Computed values

Calculations on Ga16Rh7Sc6 (Fm-3m) with DFT-r2SCAN yield an imaginary part of the interband dielectric function at 0.5 eV of 78, an imaginary part of the interband dielectric function at 0.75 eV of 69, an imaginary part of the interband dielectric function at 1 eV of 46, an imaginary part of the interband dielectric function at 1.25 eV of 30, an imaginary part of the interband dielectric function at 1.5 eV of 19 and an imaginary part of the interband dielectric function at 2 eV of 18.
With DFT-r2SCAN, we obtain for HMoNaO5Zn (Pnma) an electron effective mass along [100] of 2.4 mₑ, a m_e*[001] of 2.6 mₑ and a m_e* along b of 2.6 mₑ.